Simulation summary

| Compound | Symmetry | Method | Result | experiment |
|---|---|---|---|---|
| CaGe3Si4 | P-3m1 | r²SCAN | calculated density 3.56 g/cm3; E_compound − E_competing phases 37 meV atom⁻¹; cohesive energy Ec 4.22 eV/atom | - |
| Sr6ZrO8 | Fm-3m, no. 225 | r²SCAN | calculated density 4.74 g/cm3; E_compound − E_competing phases 19 meV atom⁻¹; cohesive energy Ec 5.76 eV/atom | - |
| Li8Cu3ZnGe4 | P-43m | r2SCAN+rVV10 | calculated density 4.79 g/cm3; E_compound − E_competing phases 0 meV atom⁻¹; cohesive energy Ec 3.04 eV/atom; total density of states (TDOS) at EF 0.24 per eV per atom | - |
| Hg4Cd4PoTe7 | F-43m | r2SCAN+rVV10 | calculated density 6.97 g/cm3; E_compound − E_competing phases 18 meV atom⁻¹; cohesive energy Ec 2.07 eV/atom | - |
| TiW3Cu | P4/nmm | r²SCAN | calculated density 14.58 g/cm3; E_compound − E_competing phases 2 meV atom⁻¹; cohesive energy Ec 6.59 eV/atom; total density of states (TDOS) at EF 0.40 per eV per atom | - |
| LiInGe3 | I-4, no. 82 | r2SCAN+rVV10 | calculated density 5.21 g/cm3; E_compound − E_competing phases 78 meV atom⁻¹; cohesive energy Ec 3.40 eV/atom; total density of states (TDOS) at EF 0.00 per eV per atom | - |
| MoTe3O9 | P31c, no. 159 | r2SCAN+rVV10 | calculated density 5.62 g/cm3; E_compound − E_competing phases 21 meV atom⁻¹; cohesive energy Ec 4.40 eV/atom | - |
| titanium(IV) oxide-II | - | r²SCAN | calculated density 4.33 g/cm3; E_compound − E_competing phases 8 meV atom⁻¹; cohesive energy Ec 6.77 eV/atom | density 4.39 g/cm³ (srilankite); TiO2 (phase not stated): cohesive energy 436 kcal/mol (298 K) |
| YTh2As2Se | Immm, no. 71 | r2SCAN+rVV10 | calculated density 8.37 g/cm3; E_compound − E_competing phases 26 meV atom⁻¹; cohesive energy Ec 6.06 eV/atom; total density of states (TDOS) at EF 0.56 per eV per atom | - |
| rock salt gallium mononitride | Fm-3m, no. 225 | r²SCAN | calculated density 7.42 g/cm3; E_compound − E_competing phases 475 meV atom⁻¹; cohesive energy Ec 3.99 eV/atom | GaN (hexagonal, P63mc): density 6.1 g/cm³ (293 K); GaN (wurtzite, P63mc): cohesive energy 4.53 eV per atom |
| CdZn2P2 | P-3m1 | r²SCAN | calculated density 5.58 g/cm3; E_compound − E_competing phases 40 meV atom⁻¹; cohesive energy Ec 2.35 eV/atom | - |
| BaWSiN4 | P63 | r²SCAN | calculated density 5.84 g/cm3; E_compound − E_competing phases -86 meV atom⁻¹; cohesive energy Ec 5.95 eV/atom | - |
| Bi5Pd2Ge3Sb5O30 | P312, no. 149 | r2SCAN+rVV10 | calculated density 7.40 g/cm3; E_compound − E_competing phases 15 meV atom⁻¹; cohesive energy Ec 4.46 eV/atom | - |
| CuPd2Ir3O6 | P-3m1, no. 164 | r²SCAN | calculated density 10.53 g/cm3; E_compound − E_competing phases 211 meV atom⁻¹; cohesive energy Ec 4.73 eV/atom; total density of states (TDOS) at EF 0.13 per eV per atom | - |
| BaSnW2O8 | P21, no. 4 | r2SCAN+rVV10 | calculated density 6.55 g/cm3; E_compound − E_competing phases 40 meV atom⁻¹; cohesive energy Ec 6.22 eV/atom | - |
| Sc2TeS | R3m, no. 160 | r²SCAN | calculated density 4.91 g/cm3; E_compound − E_competing phases 41 meV atom⁻¹; cohesive energy Ec 5.04 eV/atom; total density of states (TDOS) at EF 0.12 per eV per atom | - |
| layered LiTiO2 | R-3m | r²SCAN | calculated density 3.95 g/cm3; E_compound − E_competing phases 35 meV atom⁻¹; cohesive energy Ec 5.82 eV/atom; total density of states (TDOS) at EF 0.26 per eV per atom | LiTiO2 (Fm-3m): density 3.8 g/cm³ (powder, cubic, disordered Li and Ti) |
| BaSr3Eu2Mg2Si4O16 | P2/c | r²SCAN | calculated density 5.15 g/cm3; E_compound − E_competing phases 2 meV atom⁻¹; cohesive energy Ec 6.07 eV/atom | - |
| La2Zn3Al5 | P4mm, no. 99 | GGA-PBEsol | calculated density 5.17 g/cm3; E_compound − E_competing phases -6 meV atom⁻¹; total density of states (TDOS) at EF 0.28 per eV per atom | - |
| Ba3LaZr2Ti2N8 | C2/m, no. 12 | r2SCAN+rVV10 | calculated density 5.96 g/cm3; E_compound − E_competing phases 46 meV atom⁻¹; cohesive energy Ec 6.05 eV/atom; total density of states (TDOS) at EF 0.26 per eV per atom | - |
| magnesium bismuthate (Bi2MgO6) | Pbcn, no. 60 | r²SCAN | calculated density 7.96 g/cm3; E_compound − E_competing phases 26 meV atom⁻¹; cohesive energy Ec 3.97 eV/atom | - |
| RhSbO4 | I41md, no. 109 | r²SCAN | calculated density 7.15 g/cm3; E_compound − E_competing phases -43 meV atom⁻¹; cohesive energy Ec 4.53 eV/atom | - |
| Sr7Pb2Be6Ti8O31 | P2, no. 3 | r²SCAN | calculated density 5.39 g/cm3; E_compound − E_competing phases 38 meV atom⁻¹; cohesive energy Ec 6.23 eV/atom; total density of states (TDOS) at EF 0.00 per eV per atom | - |
| Sr21La6O26 | P1 | r²SCAN | calculated density 5.50 g/cm3; E_compound − E_competing phases 55 meV atom⁻¹; cohesive energy Ec 5.45 eV/atom; total density of states (TDOS) at EF 0.03 per eV per atom | - |
| MgNi | P4/mmm | r²SCAN | calculated density 5.05 g/cm3; E_compound − E_competing phases 58 meV atom⁻¹; cohesive energy Ec 3.26 eV/atom; total density of states (TDOS) at EF 0.34 per eV per atom | - |
| TaNbO3F3 | Cc | r²SCAN | calculated density 5.04 g/cm3; E_compound − E_competing phases 22 meV atom⁻¹; cohesive energy Ec 6.39 eV/atom; total density of states (TDOS) at EF 0.22 per eV per atom | - |
| Sn3TeSe2 | P3m1 | r2SCAN+rVV10 | calculated density 6.23 g/cm3; E_compound − E_competing phases 33 meV atom⁻¹; cohesive energy Ec 3.43 eV/atom | - |
| AgMg2AlTe4 | I-4, no. 82 | r2SCAN+rVV10 | calculated density 4.53 g/cm3; E_compound − E_competing phases 13 meV atom⁻¹; cohesive energy Ec 3.27 eV/atom | - |
| Sr2SiS4 | Fddd, no. 70 | r2SCAN+rVV10 | calculated density 2.95 g/cm3; cohesive energy Ec 4.77 eV/atom | Sr2SiS4 (monoclinic, P21/m): density 3.23 g/cm³ (X-ray density) |
| MnAg3 | P4/nmm, no. 129 | r²SCAN | calculated density 9.36 g/cm3; E_compound − E_competing phases 41 meV atom⁻¹; cohesive energy Ec 2.93 eV/atom; total density of states (TDOS) at EF 0.34 per eV per atom | - |
| Ag2HgSiSe3S | Cm | r2SCAN+rVV10 | calculated density 6.11 g/cm3; E_compound − E_competing phases 42 meV atom⁻¹; cohesive energy Ec 3.20 eV/atom | - |
| Li2Lu2Y4N7 | R-3m, no. 166 | r²SCAN | calculated density 6.85 g/cm3; E_compound − E_competing phases 52 meV atom⁻¹; cohesive energy Ec 5.75 eV/atom; total density of states (TDOS) at EF 0.31 per eV per atom | - |